DFT results

crystal	symmetry	system	theory	energy relative to the unstrained cell [meV/atom]	mean in-plane stress, positive in tension [GPa]
cubic potassium hexachloromolybdate(IV) (K2MoCl6)	No. 225	biaxially strained by +1.5% in the (111) plane	PET-OMat-S (machine-learned potential)	0.815	0.302